First-principles data

Within r2SCAN + T-matrix and Boltzmann transport, interstitial H in diamond-cubic Ge (Fd-3m) (charge -1, no free-carrier scattering, 1e20 defects/cm³, 300 K, relaxation-time approximation) (remark: this method missed its lab check on dopants that give free carriers) is found to have a phonon frequency at 50% thermal conductivity accumulation of 1.2 THz and a phonon mean-free-path threshold below which 50% of heat conduction occurs of 630 nm. Within r²SCAN, CeO2 (Fm-3m) (C1 (fluorite) structure, fully relaxed tensile deformation in the [111] direction) is found to have a volume strain εV in tension at ε = 15% of 6.5 %, a volume strain εV in tension at ε = 17.5% of 8.0 % and a volume strain εV in tension at ε = 20% of 9.6 %. an interstitial N2 molecule in amorphous In-Ga-Zn oxide (In:Ga:Zn = 1:4:1) (at a site beside a void where it rests at charge 0 as an N2 molecule, with N bonded to Zn at 2.44 Å, and N bonded to no metal, Fermi level at the conduction band minimum, against N2 gas) was studied in r²SCAN (remark: a learned potential made the glass; not checked against measurements; without dispersion; one site in one model), where its E_form, charge state 0 equals 0.72 eV. The etch step (*Si)2(*SiF)Si• + NF3(g) → (*Si)2(*SiF)SiF + NF2(g) (the dangling bond taking F from NF3) on Si(100)(2×1) with two F atoms per dimer (one on each Si) (supercell cross-section 1.18 nm²) was studied in r2SCAN+rVV10, where its ZPE correction to the activation energy from the adsorbed state equals -0.04 eV, its zero-point energy correction to the TS energy with respect to the isolated reactants equals -0.02 eV, its vibrational zero-point correction to ΔE_ads of the unreacted molecule equals 0.02 eV and its zero-point energy correction to the reaction energy from separated reactants to separated products equals -0.03 eV. Within r2SCAN+rVV10, one Rh atom on free-standing monolayer 1T-ZrS2 with one S vacancy in the upper face (where it lands from below) is found to have a Rh Bader charge of -0.31 e, a shortest rhodium–sulfur distance of 2.29 Å and a shortest rhodium–zirconium distance of 2.74 Å. Within ωB97M-V/SMD//B3LYP-D4 with no outer waters, [Ta(SO3)(OH)3(H2O)] (solvent: water) (distorted octahedral, singlet, ligand bound by 2 O; ligand, in any protonation state: sulfite) is found to have a lowest Wiberg bond order from Ta to the ligand's O of 0.54, a highest Wiberg bond order from Ta to the ligand's O of 0.64, a smallest Wiberg bond order among the Ta–OH bonds of 0.94, a highest WBI among the Ta–OH bonds of 1.02 and a WBI for the Ta–O_water bond of 0.28. Within RPBE//rev-vdW-DF2, the reaction CH3CHCH* → CH3CCH* + H* on Hf/N-terminated HfN(100) (remark: not checked against measurements; the program warned about an electronic state) is found to have a reaction energy for separately adsorbed reactants and products of 0.20 eV. one bismuth atom on a suspended hexagonal BN single layer with one boron monovacancy was studied in HSE06+rVV10 on r2SCAN+rVV10 geometries (remark: the same calculation in r2SCAN+rVV10 missed its lab check; the saddle is unconfirmed), where its ΔETS for atom permeation, referenced to the gas-phase atom equals -0.56 eV and its ΔETS for passing through the sheet (ref. adatom on pristine sheet) equals -0.38 eV. Within optB88-vdW//rev-vdW-DF2, the 1,3-c-C6H8 adsorbate on Co(0001) (chd: 1,3-cyclohexadiene) (remark: the same calculation in rev-vdW-DF2 missed its lab check) is found to have an energy of adsorption (negative = exothermic) of -1.60 eV and a ΔEf [CH4(g)/H2(g) reference] of 4.90 eV. the aqueous Si etch reaction in which HF aided by acetic acid cleaves the Si-Si bond of the model cluster Si(SiH3)F2-SiH3 (reactants plus 3 explicit H2O, preformed etchant complex conc. 1 M, associative mechanism) was studied in B3LYP-D4/C-PCM (remark: this method missed its lab check; rough, as its top isn't a saddle; B3LYP-D4 and ωB97M-V disagree, so the saddle may be misplaced), where its Gibbs energy change at 25 °C on going from the structure at the foot of the ωB97M-V barrier to the one at its top equals 105.9 kJ/mol. Within HSE06-D3(BJ)//r2SCAN+rVV10 with a CCSD(T) cluster correction, the etch step (*N)2(*NH)SiH + HF(g) + H2O(g) → (*N)2SiHF···*NH2 + H2O(g) (HF adding across the Si-N back bond (to *NH), with H2O as the proton's relay) on β-Si3N4(0001) slab capped with 6.0 NH2/nm² and 6.0 NH/nm² (supercell cross-section 1.50 nm²) (remark: r2SCAN+rVV10 missed its lab check on barriers) is found to have an energy barrier from the adsorbed reactants to the transition state of 1.07 eV, a saddle-point energy relative to the separated-reactant asymptote of 0.07 eV, a reverse barrier from the adsorbed products of 0.57 eV and a ΔE_overall (maximum of later-state minus earlier-state energy, incl. desorption) of 1.07 eV. Within DD-PBE0, one F atom replacing one O atom in amorphous In-Ga-Zn oxide (In:Ga:Zn atomic ratio 1:1:4) (O site with d(O–Ga) = 1.82 Å and d(O–Zn) = 1.90, 1.94 Å in the defect-free cell, εF at CBM, μ = ½E(F2) and ½E(O2)) (remark: a learned potential made the glass; not checked against measurements; one site in one model) is found to have an E_form, charge state +1 of -0.04 eV and an E_form, charge state -1 of -0.03 eV.